Calculated properties

hexagonal Lu2AsTe (P63/mmc), (20-21)-oriented surface / r2SCAN+rVV10 / γ_surf: 1.17 J m-2
Hg3V2O6 (C2/m), (40-1) surface / DFT (r2SCAN) / γ_surf: 0.22 J m-2
cubic Ba4Tc6O19 (I23), (110)-oriented surface / DFT (r2SCAN) / γ_surf: 0.73 J m-2
hexagonal ScBeSi (P63/mmc), (10-13)-oriented surface / DFT (r2SCAN) / γ_surf: 1.83 J m-2
tetragonal InGaN2 (I-42d), (102)-oriented surface / r2SCAN+rVV10 / γ_surf: 1.94 J m-2
Mg3H4O (R-3m), (0001) surface / r2SCAN+rVV10 / γ_surf: 0.11 J m-2
rhombohedral Na2LiTaNb2O6 (R3m), (01-12)-oriented surface / DFT (r2SCAN) (remark: may be polar) / γ_surf: 1.74 J m-2
monoclinic Ni5PdS4 (C2), (31-2)-oriented surface, no spin / DFT (r2SCAN) / γ_surf: 0.82 J m-2
monoclinic Ge3AsP (C2/m), (100)-oriented surface / DFT (r2SCAN) / γ_surf: 0.31 J m-2
monoclinic IrPtP4 (P21/c), (001)-oriented surface / DFT (r2SCAN) / γ_surf: 1.55 J m-2
Ni3CuGe6 (I4/mmm), (112) surface, no spin / DFT (r2SCAN) / γ_surf: 0.65 J m-2
orthorhombic BeSiAsP (Pmm2), (011)-oriented surface / DFT (r2SCAN) (remark: may be polar) / γ_surf: 1.32 J m-2
rhombohedral Ag2NbSbO6 (R-3), (01-18)-oriented surface / DFT (r2SCAN) / γ_surf: 0.98 J m-2
orthorhombic K2Cu3Se3 (Cmc21), (131)-oriented surface / r2SCAN+rVV10 / γ_surf: 0.34 J m-2
cubic TiTaRu2 (Fm-3m), (111)-oriented surface / DFT-PBEsol / γ_surf: 2.71 J m-2
rhombohedral BaSr3In5Ga3Ge15 (R3), (0001)-oriented surface / DFT (r2SCAN) (remark: may be polar) / γ_surf: 0.76 J m-2
tetragonal LaPtAl3 (I4mm), (101)-oriented surface / DFT (r2SCAN) / γ_surf: 1.47 J m-2
tetragonal BaCaSn6 (P4/mmm), (001)-oriented surface / DFT (r2SCAN) / γ_surf: 0.41 J m-2
Nb2CuZn3Ga2 (Fmmm), (131) surface / DFT (r2SCAN) / γ_surf: 2.00 J m-2
hexagonal Ni3N, (10-11)-oriented surface, no spin / DFT (r2SCAN) / γ_surf: 1.77 J m-2
rhombohedral Y2MoRu3 (R-3m), (01-12)-oriented surface / DFT (r2SCAN) / γ_surf: 2.04 J m-2
KNi2In9 (P6/mmm), (20-21) surface, no spin / DFT (r2SCAN) / γ_surf: 0.53 J m-2
cubic Bi3Pt3O11 (Pn-3), (110)-oriented surface / DFT (r2SCAN) / γ_surf: 1.43 J m-2
monoclinic Ca3WO6 (Pc), (001)-oriented surface / r2SCAN+U (remark: may be polar) / γ_surf: 1.22 J m-2
monoclinic NaPb2LaSnSe5 (Cm), (20-3)-oriented surface / DFT (r2SCAN) / γ_surf: 0.29 J m-2
triclinic (NO2)W2F13 (P-1), (-112)-oriented surface / r2SCAN+rVV10 / γ_surf: 0.14 J m-2
rhombohedral CdIn2TiO6 (R3), (01-12)-oriented surface / DFT (r2SCAN) / γ_surf: 1.24 J m-2
stannite-type Cu2HgSiTe4, (001)-oriented surface / DFT (r2SCAN) / γ_surf: 0.32 J m-2
orthorhombic Ti2TaB4 (Imm2), (112)-oriented surface / DFT (r2SCAN) / γ_surf: 3.24 J m-2
orthorhombic MgZr2N3 (Immm), (130)-oriented surface / DFT (r2SCAN) / γ_surf: 1.43 J m-2
brookite TiO2, (021)-oriented surface / DFT (r2SCAN) / γ_surf: 0.87 J m-2 [observed: TiO2 (brookite, Pbca): mean surface energy 1 J/m² (calorimetry)]
tetragonal AgCuMgGeTe4 (I-4), (102)-oriented surface / r2SCAN+rVV10 / γ_surf: 0.50 J m-2